Simulation summary

compound & symmetry & functional & result \\
\hline
hexagonal Hf$_5$CuSb$_3$ & P6$_3$/mcm, no. 193 & r²SCAN & shear modulus G 73.1 GPa; Young's modulus of elasticity 185 GPa; Poisson ratio 0.27; density ρ 12.2 g/cm³; bulk modulus −V(∂P/∂V) 133 GPa; universal anisotropy index (5G_V/G$_R$ + K$_V$/K$_R$ − 6) 0.20 \\
Li2CuAs & P63/mmc & r²SCAN & spectral extent of optical hyperbolicity 0.08 eV; average interband ε₂ between 800 and 2500 nm 0.47 \\